First-principles data

Mg₂Cd₃Se₂Te₃ in Imm2, No. 44, (010) facet, film thickness 8.9 Å by DFT-PBEsol → surface energy 0.32 J/m2
Ti2CuH2 in I4/mmm, (100) surface, 9.3 Å film by DFT (LDA) → density of states within about 0.2 eV of the Fermi level 0.736 states/eV per atom
Ag₂V₃S₆Se in P6̄2m, No. 189 by MS-PBEl → density of states within about 0.4 eV of the Fermi level 0.469 states/eV per atom
Ca₅MnP₄ in Cm, No. 8 by DFT-r2SCAN (remark: not the ground state) → electron effective mass 4.82 m_e
Hf₂NbAl in Cmcm, No. 63, (010) facet, film thickness 9.9 Å by HSEsol (remark: doubtful: it includes the strain energy of another functional's geometry) → surface energy 2.37 J/m2
half-Heusler NbIrGe, neutral germanium vacancy defect, periodic cell with 48 atoms by DD-r²SCANH → calculated widest gap near the Fermi level 0.209 eV, net spin moment of the cell 2 μB, largest spin moment on one atom 0.109 μB
Ru₃PtAl₄ in Pmmm, No. 47, zinc substituting for aluminum (next to 6 Al and 8 Ru), on 1 of 16 sublattice sites by DFT-HSE06 → density of states within about 0.4 eV of the Fermi level 0.330 states/eV per atom
Cu₆InSn in P6̄m2, No. 187, (112̄0) facet, film thickness 13.6 Å by DFT-r2SCAN → density of states within about 0.2 eV of the Fermi level 0.334 states/eV per atom
Mn₂B (dimanganese boride) in I4/mcm, No. 140 by DFT-PBEsol → formation energy -0.48 eV/atom [experimental value: formation enthalpy -91.6 kJ/mol (tetragonal, 298 K)]
cubic barium tin oxide, ruthenium substituting for tin, on 1 of 8 sublattice sites by DFT-r2SCAN (remark: doubtful: the run may have ended in a false, metastable or unconverged electronic or spin state) → substitution energy 2.86 eV
Mo₂Si₃C₅ in Cm, No. 8 by SCAN+rVV10 → density of states within about 0.4 eV of the Fermi level 0.296 states/eV per atom
Ti₃V, film, in (110) orientation,, ca. 11 Å thick, outermost titanium exchanged for zirconium by DFT-PBEsol → work function 3.11 eV